compound	symmetry	case	theory	remark	result
PtCuAl4	R-3m	(11-20) surface, 4.1 Å film	optB88-vdW	-	N(E) within ~0.2 eV of EF 0.575 states/eV per atom
WC-type MoN	-	-	rev-vdW-DF2	-	N(E) within ~0.2 eV of EF 0.560 states/eV per atom; average vF 6.167 10⁵ m/s
(010)-oriented NbTi2HfN4 surface	C2/m	6.1 Å film	r2SCAN+SOC	-	N(E) within ~0.2 eV of EF 0.498 states/eV per atom
FePdSi4	R-3m	-	r2SCAN+rVV10	-	N(E) within ~0.2 eV of EF 0.373 states/eV per atom
Al4P2S3	-	film, in (11-20) orientation,, about 8 Å thick (on the ordered crystal's own axes)	r2SCAN+D3(BJ)	doubtful	N(E) within ~0.2 eV of EF 0.493 states/eV per atom
(100)-oriented NiPdSi2 surface	P2_1	13.4 Å film	PBE	-	N(E) within ~0.2 eV of EF 0.395 states/eV per atom
WC-type NbN	-	-	r2SCAN+rVV10	-	N(E) within ~0.2 eV of EF 0.090 states/eV per atom
(100)-oriented Al2NiCo surface	Pmma	8.1 Å film	PBE	-	N(E) within ~0.2 eV of EF 0.471 states/eV per atom
Mn3Ge	Pm-3m	(111) surface, 6.2 Å film	PBEsol	-	N(E) within ~0.2 eV of EF 1.372 states/eV per atom; spin polarization ratio near the Fermi energy -0.56 %; highest spin magnetic moment among all atomic sites 1.993 μ_B
RuNiAl2	P4/mmm	(110) surface, 12.6 Å film	PBE	-	N(E) within ~0.2 eV of EF 0.473 states/eV per atom
AgAl	R-3m	(11-20) surface, 7.3 Å film	WC	-	N(E) within ~0.2 eV of EF 0.333 states/eV per atom
(101)-oriented Co2B surface	I4/mcm	6.5 Å film	PBE	-	N(E) within ~0.2 eV of EF 1.212 states/eV per atom; spin polarization ratio near the Fermi energy -59.19 %; highest spin magnetic moment among all atomic sites 1.331 μ_B